With optB86b-vdW on r²SCAN geometries, we obtain for Ni dissolved in RuAl in Pm3̄m (rich limits set by the pure elements or spontaneous vacancies, ignoring other compounds) (remark: the same calculation in r2SCAN missed its lab check) an equilibrium activation energy of diffusion by Ru vacancies, from its most stable site (Ru-rich) of 3.86 eV and an equilibrium activation energy of diffusion by Ru vacancies, from its most stable site (Al-rich) of 2.61 eV.